{"compound": "rhombohedral perovskite AlLaO₃", "system": "strontium-vacancy pair (SrLa–VO), charge +1, atom: Sr with 11 O at 2.58 to 2.79 Å and 3 Al at 3.20 to 3.26 Å, part of the defect", "method": "DFT-r2SCAN", "ground-state Bader charge of Sr [e]": 1.60}
{"compound": "one Sr atom on free-standing monolayer 1H-NbS2 with one S vacancy in the upper face", "system": "at the transition state for passing through", "method": "rev-vdW-DF2", "Bader partial charge of strontium [e]": 1.41, "atomic moment of strontium by Hirshfeld analysis [μ_B]": 0.00, "N↑ − N↓ [μ_B]": 0.0, "closest Sr–S distance [angstrom]": 2.72, "closest Sr–Nb distance [angstrom]": 3.31, "energy cost of deforming the sheet [eV]": 5.62}